Calculated properties

formula & symmetry & case & theory & remark & result \\
\hline
orthorhombic CoAg3Ti2Al2 & C222, No. 21 & - & MACE-MPA-0 (machine-learned potential) & doubtful: the cell and its end members may not have kept one structure & ΔH_mix relative to CoAg3Al4 (C222) and CoAg3Ti4 (C222) -71.08 meV/atom \\
hexagonal HfMo2N3 (10-10) & P6_322, No. 182 & t_film = 8.7 Å & WC & doubtful: it includes the strain energy of another functional's geometry & surface energy σ 2.70 J/m² \\
ScAgH4Cr2O10 & P-1 & Mo substituting for Cr, 1 in 6 & PBEsol & - & calculated width of the largest electronic gap close to EF 1.568 eV; calculated occupied-unoccupied gap 1.568 eV \\
hexagonal BaPdAg & P-6m2, No. 187 & silver-site platinum, 1 out of 12 & PET-OMAD-S (machine-learned potential) & - & substitution energy E_sub -0.48 eV \\